Simulation summary

ZnAlON (space group Pmc21); HSE06; calculated VBM–CBM gap 3.43 eV